Relaxed structures from a DFT study of interstitial C near the interface of nitrided SiO2 on the polar faces of 4H-SiC

They can include metastable forms and reference structures, such as a clean host or a free molecule. Learned potentials proposed many of the starting structures, and made any amorphous part.

A periodic cell (C167H6N26O124Si244, charge +2), relaxed in HSE06:
567
Lattice="10.6704 11.089 0 -11.524 11.089 0 -0.4669 -0.38 26.8402" pbc="T T T"
C -3.532 11.774 0.561
C 7.566 11.768 0.574
C 3.291 7.294 0.714
C 0.196 7.932 0.688
C -9.489 13.146 0.718
C 1.607 13.138 0.721
C 2.855 18.376 0.725
C -0.225 19.025 0.698
C -0.972 2.925 0.822
C -4.766 6.514 0.8
C -1.395 14.018 0.813
C -5.195 17.601 0.77
C 1.211 5.053 0.879
N -2.726 8.775 0.912
N 8.373 8.777 0.912
N -5.693 9.557 0.899
N 5.406 9.556 0.895
N -0.551 10.959 0.918
N 10.545 10.962 0.919
N -6.516 12.458 0.944
N 4.581 12.457 0.947
C 0.786 16.14 0.884
N -1.853 5.816 1.025
N -8.648 10.241 0.964
N 2.449 10.238 0.957
N -4.428 14.689 0.989
N 6.668 14.689 0.992
N -7.33 15.367 0.991
N 3.767 15.366 1.003
N -2.276 16.904 1.024
Si 5.027 7.849 1.322
Si -6.077 7.852 1.326
Si -1.055 9.279 1.318
Si -3.996 9.996 1.285
Si 7.103 9.99 1.29
Si -1.793 12.213 1.331
Si 9.307 12.209 1.342
Si -1.479 20.367 1.321
Si 0.766 3.325 1.442
Si 2.946 5.511 1.44
Si -3.052 7.07 1.438
Si 1.988 8.543 1.351
Si 4.138 10.749 1.39
Si -6.959 10.752 1.39
Si -9.945 11.407 1.378
Si 1.15 11.402 1.381
Si -4.841 12.983 1.368
Si 6.254 12.983 1.376
Si -7.76 13.672 1.385
Si 3.335 13.669 1.39
Si 0.337 14.413 1.441
Si -3.479 18.156 1.422
Si 1.56 19.634 1.361
Si -2.325 4.129 1.459
Si -0.165 6.241 1.488
Si -2.749 15.217 1.452
Si -5.681 15.859 1.457
Si 5.413 15.857 1.473
Si 2.515 16.598 1.454
Si -0.59 17.331 1.489
C -6.11 7.769 3.228
C 4.99 7.768 3.224
C 1.986 8.491 3.243
C -0.974 9.231 3.225
C -3.97 10.022 3.205
C 7.126 10.022 3.207
C -1.842 12.215 3.229
C 9.255 12.216 3.235
C -1.401 20.322 3.227
C 0.745 3.329 3.305
C -2.268 4.082 3.319
C 2.88 5.561 3.305
C -0.123 6.283 3.334
C -3.121 7.051 3.304
C -6.958 10.728 3.271
C 4.138 10.727 3.269
C -9.947 11.465 3.264
C 1.15 11.462 3.265
C -4.814 12.938 3.256
C 6.283 12.938 3.26
C -7.812 13.675 3.274
C 3.283 13.673 3.278
C 0.318 14.415 3.305
C -2.694 15.17 3.314
C -5.67 15.912 3.318
C 5.427 15.91 3.329
C 2.452 16.648 3.315
C -0.55 17.371 3.335
C -3.549 18.139 3.293
C 1.56 19.583 3.251
Si 0.299 1.6 3.9
Si 2.453 3.826 3.924
Si -0.551 4.556 3.937
Si -3.543 5.323 3.943
Si 4.581 6.057 3.921
Si 1.588 6.782 3.922
Si -1.41 7.534 3.924
Si -4.402 8.294 3.883
Si 6.697 8.291 3.88
Si -7.393 9.003 3.886
Si 3.704 9 3.881
Si 0.718 9.734 3.888
Si -2.262 10.481 3.862
Si 8.836 10.48 3.864
Si -5.25 11.224 3.895
Si 5.847 11.223 3.895
Si -8.239 11.955 3.907
Si 2.857 11.953 3.909
Si -0.129 12.688 3.898
Si -3.119 13.435 3.903
Si 7.978 13.436 3.907
Si -6.098 14.172 3.911
Si 4.997 14.171 3.917
Si 2.023 14.913 3.928
Si -0.979 15.644 3.935
Si -3.969 16.411 3.935
Si 4.152 17.147 3.927
Si 1.16 17.872 3.926
Si -1.839 18.622 3.919
Si 0.291 20.825 3.889
C 0.298 1.605 5.788
C 2.445 3.832 5.805
C -0.551 4.566 5.813
C -3.543 5.322 5.818
C 4.577 6.059 5.804
C 1.585 6.787 5.808
C -1.412 7.534 5.806
C -4.406 8.279 5.785
C 6.691 8.279 5.782
C -7.391 9.001 5.788
C 3.705 9 5.784
C 0.723 9.732 5.783
C -2.264 10.475 5.765
C 8.833 10.476 5.765
C -5.251 11.223 5.793
C 5.845 11.223 5.792
C -8.237 11.96 5.797
C 2.859 11.959 5.798
C -0.13 12.692 5.787
C -3.114 13.435 5.793
C 7.982 13.437 5.795
C -6.094 14.178 5.797
C 5.002 14.179 5.801
C 2.017 14.92 5.807
C -0.978 15.654 5.811
C -3.97 16.41 5.812
C 4.15 17.149 5.809
C 1.157 17.877 5.811
C -1.84 18.623 5.801
C 0.296 20.824 5.783
Si 0.735 3.333 6.415
Si -2.266 4.082 6.415
Si 2.873 5.56 6.422
Si -0.13 6.301 6.418
Si -3.122 7.047 6.429
Si -6.107 7.782 6.429
Si 4.991 7.78 6.423
Si 2.004 8.51 6.429
Si -0.983 9.255 6.42
Si -3.971 9.995 6.415
Si 7.125 9.995 6.412
Si -6.959 10.727 6.42
Si 4.137 10.725 6.418
Si -9.945 11.457 6.404
Si 1.15 11.455 6.404
Si -1.837 12.194 6.4
Si 9.261 12.196 6.399
Si -4.819 12.945 6.422
Si 6.277 12.945 6.422
Si -7.798 13.686 6.416
Si 3.297 13.687 6.417
Si 0.305 14.421 6.414
Si -2.694 15.169 6.411
Si -5.675 15.908 6.427
Si 5.422 15.91 6.431
Si 2.445 16.65 6.423
Si -0.559 17.39 6.415
Si -3.548 18.135 6.425
Si 1.576 19.6 6.43
Si -1.41 20.344 6.417
C -1.41 1.103 8.276
C 0.735 3.338 8.296
C -2.272 4.091 8.286
C -5.252 4.822 8.318
C 2.875 5.562 8.3
C -0.135 6.309 8.295
C -3.119 7.044 8.321
C -6.108 7.777 8.319
C 4.989 7.776 8.314
C -9.096 8.511 8.327
C 2.002 8.51 8.327
C -0.982 9.258 8.314
C -3.972 9.992 8.309
C 7.124 9.994 8.303
C -6.961 10.726 8.316
C 4.136 10.726 8.313
C -9.942 11.453 8.282
C 1.152 11.451 8.284
C -1.837 12.189 8.278
C -4.82 12.949 8.311
C 6.277 12.951 8.309
C -7.793 13.692 8.294
C 3.302 13.693 8.293
C 0.305 14.425 8.293
C -2.7 15.177 8.283
C -5.679 15.908 8.314
C 2.448 16.651 8.301
C -0.564 17.398 8.29
C -3.546 18.133 8.316
C -1.408 20.348 8.309
Si -1.006 2.837 8.863
Si -3.969 3.594 8.935
Si 1.162 5.097 8.893
Si -1.831 5.807 8.937
Si -2.688 8.77 8.947
Si 8.408 8.772 8.938
Si -5.68 9.496 8.949
Si 5.418 9.494 8.944
Si -11.642 10.983 8.933
Si -0.548 10.98 8.938
Si -3.54 11.716 8.935
Si 7.557 11.717 8.931
Si -6.529 12.454 8.939
Si 4.567 12.456 8.933
Si -9.491 13.166 8.886
Si 1.604 13.167 8.884
Si -1.435 13.924 8.864
Si -4.395 14.68 8.936
Si -7.382 15.415 8.95
Si 0.732 16.185 8.888
Si -2.259 16.893 8.933
Si -5.254 17.634 8.943
Si -4.827 6.547 8.951
Si -7.814 7.28 8.959
Si 3.285 7.278 8.957
Si 0.289 8.021 8.956
Si -8.67 10.235 8.956
Si 2.427 10.235 8.952
Si 3.714 15.417 8.95
Si -0.139 19.11 8.953
C -1.013 2.838 10.711
C -9.481 13.157 10.745
C 1.613 13.157 10.743
C -1.443 13.922 10.712
C 0.732 16.199 10.748
C -3.961 3.601 10.828
C 1.164 5.113 10.757
C -1.826 5.808 10.842
C -2.687 8.777 10.844
C 8.409 8.781 10.831
C -5.686 9.487 10.848
C 5.411 9.485 10.844
C -11.635 10.993 10.836
C -0.541 10.986 10.847
C -3.538 11.721 10.832
C 7.559 11.724 10.826
C -6.534 12.456 10.834
C 4.562 12.46 10.825
C -4.388 14.686 10.83
C -2.255 16.89 10.835
C -5.251 17.633 10.838
C -4.822 6.55 10.851
C -7.823 7.275 10.865
C 3.278 7.272 10.866
C 0.277 8.019 10.87
C -8.677 10.231 10.867
C 2.421 10.232 10.864
C -7.38 15.419 10.86
C 3.718 15.423 10.861
C -0.153 19.109 10.862
Si 0.731 3.337 11.137
Si 0.299 14.426 11.136
Si -1.39 1.146 11.424
Si -2.232 4.069 11.425
Si 7.115 10.003 11.448
Si 4.139 10.733 11.446
Si -1.819 12.232 11.434
Si -4.826 12.961 11.435
Si 6.269 12.964 11.425
Si 3.271 13.692 11.449
Si -2.661 15.152 11.432
Si -3.537 18.138 11.431
Si -5.23 4.826 11.479
Si 2.844 5.543 11.492
Si -0.122 6.281 11.496
Si -3.108 7.049 11.451
Si -6.117 7.759 11.491
Si 4.986 7.751 11.486
Si -9.119 8.5 11.487
Si 1.984 8.499 11.481
Si -0.987 9.275 11.485
Si -3.982 10.001 11.454
Si -6.961 10.73 11.46
Si -9.937 11.487 11.498
Si 1.158 11.487 11.493
Si -7.824 13.689 11.457
Si -5.66 15.911 11.474
Si 2.407 16.635 11.482
Si -0.552 17.369 11.489
Si -1.413 20.373 11.469
C 0.736 3.333 12.862
C 0.3 14.422 12.86
C -1.373 1.178 13.321
C -2.19 4.06 13.336
C -3.1 7.061 13.33
C -3.99 10.009 13.342
C 7.101 10.018 13.339
C 4.135 10.726 13.335
C -1.8 12.259 13.334
C -4.841 12.971 13.305
C 6.251 12.981 13.295
C -3.53 18.152 13.296
C -5.188 4.84 13.404
C 2.827 5.506 13.441
C -6.139 7.733 13.414
C 4.969 7.723 13.41
C -9.142 8.497 13.376
C 1.969 8.497 13.374
C -0.996 9.3 13.41
C -6.963 10.718 13.352
C -7.842 13.702 13.366
C 3.251 13.705 13.357
C -2.622 15.138 13.35
C -5.618 15.92 13.39
C 2.381 16.6 13.415
C -1.427 20.409 13.379
C -0.126 6.258 13.472
C -9.938 11.512 13.488
C 1.157 11.511 13.481
C -0.56 17.349 13.451
Si 0.355 1.842 13.881
Si -2.692 2.372 13.884
Si 2.209 3.735 13.881
Si -0.372 4.379 13.885
Si -3.415 5.33 13.94
Si -7.427 8.995 13.931
Si 3.697 8.999 13.898
Si -2.299 10.557 13.943
Si 8.794 10.566 13.932
Si -5.269 11.251 13.941
Si 5.821 11.262 13.934
Si -0.075 12.936 13.883
Si -3.12 13.448 13.92
Si 1.776 14.832 13.87
Si -0.804 15.476 13.89
Si -3.857 16.422 13.913
Si -6.564 5.975 14.019
Si -1.428 7.572 14.001
Si -4.409 8.269 13.973
Si 6.698 8.269 13.963
Si 0.708 9.757 14.047
Si -8.193 11.98 14.005
Si 2.898 11.983 13.987
Si -6.106 14.211 13.969
Si 4.982 14.218 13.961
Si -1.856 18.68 13.952
Si 4.561 5.962 14.057
Si 1.58 6.749 14.076
Si -10.401 9.757 14.058
Si 1.135 17.84 14.089
C 0.727 3.296 15.176
C 0.305 14.392 15.173
H 6.708 8.264 15.444
O -2.72 2.239 15.523
H -4.394 8.266 15.456
O 3.522 9.002 15.527
O -3.546 16.542 15.524
O -3.026 5.42 15.554
O -7.634 8.974 15.555
O -2.538 10.729 15.583
O 8.538 10.775 15.57
O -7.879 12.054 15.632
O 3.192 12.052 15.619
O -3.133 13.274 15.561
O 4.579 5.674 15.706
N -5.212 11.492 15.69
N 5.861 11.531 15.688
N -6.155 14.174 15.725
N 4.901 14.195 15.724
O 4.055 16.786 15.656
N -2.037 18.879 15.67
N -1.567 7.726 15.757
N 0.732 9.456 15.805
N 0.26 20.55 15.806
N 1.684 6.868 15.878
N 1.207 17.937 15.878
Si 7.489 11.899 16.145
Si 2.161 8.529 16.241
Si -3.593 11.84 16.186
H 0.708 3.261 16.263
Si -9.004 8.507 16.285
Si -6.457 12.546 16.279
Si 4.598 12.568 16.276
H 0.288 14.367 16.261
Si -2.514 17.405 16.415
Si -2.017 6.233 16.509
Si 4.533 15.598 16.649
Si -0.593 8.792 16.703
Si -6.483 15.552 16.706
O -1.134 16.548 16.684
Si -1.081 19.884 16.698
O -0.592 5.439 16.806
Si 0.714 6.333 17.188
Si 0.186 17.387 17.18
O -4.97 5.19 17.54
O 7.515 12.102 17.723
O -5.305 16.121 17.671
O -0.423 18.801 17.731
O 0.075 7.727 17.792
O -8.611 8.638 17.824
O 2.581 8.614 17.782
O -1.278 9.722 17.835
O -3.557 11.941 17.771
O -7.566 15.028 17.843
O 3.489 15.1 17.823
O -3.262 17.808 17.762
O -2.732 6.438 17.946
O -6.559 12.618 17.902
O 4.406 12.649 17.902
O -1.811 20.79 17.854
Si -4.252 6.258 18.467
Si -4.58 17.28 18.506
O -4.925 7.715 18.579
O 0.743 16.784 18.606
O 1.356 5.83 18.655
O 5.946 7.457 18.694
O -10.878 11.543 18.656
Si 3.55 13.766 18.729
O -0.117 11.83 18.808
Si -7.418 13.699 18.774
O 2.049 13.274 19.032
O 6.639 10.037 19.09
O -8.872 13.086 19.079
Si -1.029 10.546 19.19
Si 7.416 11.429 19.155
Si -1.342 21.603 19.165
Si 2.762 9.174 19.25
O -5.007 10.336 19.323
Si -3.845 11.479 19.276
Si -8.547 8.852 19.401
O 2.192 10.658 19.374
Si 5.801 8.761 19.613
Si -9.616 11.794 19.634
Si 1.293 11.987 19.586
Si -5.456 8.807 19.664
O 4.277 9.228 19.704
O -8.753 10.428 19.714
O 8.905 11.312 19.728
O -2.458 10.848 19.803
O -7.029 8.579 19.861
O -4.021 16.753 19.914
O -4.194 5.575 19.955
Si 1.231 6.674 20.018
Si 0.283 17.481 20.034
C -0.654 7.268 20.082
O 1.062 18.927 20.103
O 2.018 8.038 20.183
O 6.779 12.539 20.163
O -4.033 12.817 20.153
O -6.749 13.946 20.217
O 4.219 13.986 20.202
O -1.352 17.302 20.155
O -1.725 7.484 20.279
O -0.241 9.846 20.484
O -0.776 20.909 20.552
O -2.376 3.651 20.701
Si -2.669 16.567 20.782
O -2.498 14.948 20.952
Si -3.463 4.798 21.108
O -4.788 8.404 21.072
O 6.26 8.368 21.099
O -10.182 12.013 21.151
O 0.959 12.044 21.181
Si 7.48 13.442 21.267
O 1.13 5.871 21.384
Si -3.522 13.761 21.382
O 0.787 16.76 21.403
Si 4.637 13.836 21.731
O 6.202 14.59 21.735
Si -10.866 10.69 21.82
Si 0.266 10.705 21.81
Si -6.314 13.699 21.752
O -4.884 14.429 21.964
O 7.779 10.233 22.084
O -6.051 12.144 22.144
O -2.866 5.765 22.215
O -3.432 10.339 22.178
O -2.984 17.235 22.211
O 5.132 12.404 22.26
Si 6.641 9.145 22.446
Si -4.466 9.148 22.454
O -2.804 12.847 22.51
O 8.134 12.752 22.527
O 1.35 9.945 22.737
O -7.482 14.204 22.735
O -0.526 0.033 22.817
O -9.786 9.946 22.765
O -0.963 11.032 22.765
O 3.582 14.415 22.75
Si 1.268 5.822 23.027
Si -2.51 11.347 23.028
Si 8.581 11.251 23.037
Si 0.832 16.882 23.009
O 5.381 9.929 23.07
O -5.763 9.766 23.174
O 1.872 4.391 23.379
O -3.773 8.043 23.37
Si -3.49 6.49 23.541
O 2.264 6.982 23.495
O 7.221 8.097 23.478
Si -6.2 11.285 23.508
Si 4.909 11.39 23.527
Si -3.821 17.654 23.506
O 1.895 17.997 23.483
O 1.344 15.456 23.551
O -4.841 5.629 23.739
O -0.154 6.067 23.728
O -5.128 16.72 23.695
O -0.556 17.222 23.742
O 3.336 11.37 23.759
O -7.752 11.29 23.87
Si 3.188 3.666 23.979
Si -9.04 10.378 24.144
Si 2.099 10.402 24.113
Si 2.698 14.796 24.072
O 4.586 7.304 24.605
O -2.855 11.047 24.591
O 8.147 10.971 24.572
O -6.552 7.338 24.726
O 4.146 4.701 24.759
Si 5.276 5.849 24.827
O -2.496 6.449 24.771
Si -8.152 7.539 24.823
Si 3.013 7.567 24.8
O -5.329 11.876 24.752
O 5.726 11.908 24.825
O -2.902 17.616 24.81
Si -5.908 5.872 24.925
O -8.565 9.069 24.929
O 2.676 9.125 24.882
O 3.659 15.796 24.885
O 2.219 13.602 25.031
O -8.921 13.663 25.01
Si -1.004 6.004 25.122
O -9.991 11.246 25.102
O 1.127 11.232 25.081
Si -1.417 17.13 25.116
O -0.053 2.145 25.222
O -0.472 13.237 25.223
O -2.789 2.272 25.334
O -3.232 13.408 25.349
O -1.142 4.429 25.476
Si -3.889 11.906 25.526
O -1.552 15.543 25.466
Si 7.194 11.88 25.552
Si 1.432 1.663 25.682
Si 1.002 12.732 25.689
Si -1.786 13.984 25.838
Si -1.361 2.868 25.852
O 2.553 6.779 26.138
O -0.339 7.116 26.125
O -0.739 18.22 26.143
O -5.461 16.973 26.222
O 2.082 17.822 26.161
O -5.018 5.883 26.251
H 0.782 4.677 26.63
H 0.358 15.771 26.635
